First-principles data

In$_3$Te$_4$Cl [Cm] by r2SCAN → high-frequency dielectric constant ε$_∞$ (r2SCAN) 7.25
ScHfTi$_2$N$_4$ [P3m1] by r2SCAN → width of the transparency window above the lowest plasmon 0.00 eV, width of the spectral range with hyperbolic behavior 0.00 eV, C* value in CIELAB colour space 72, L* 86, colour coordinate a* -2, b* 72
BaAu$_5$ [P6/mmm] by r2SCAN → density ρ 13.96 g/cm3, signed distance to the hull of all other phases (positive above) -39 meV/atom, cohesive energy (E$_{coh}$) 3.68 eV/atom, DOS at E$_F$ 0.48 per eV per atom
KInIBr$_3$ [Cc] by evGW0 from r2SCAN → smallest direct gap from eigenvalue self-consistent GW0 5.49 eV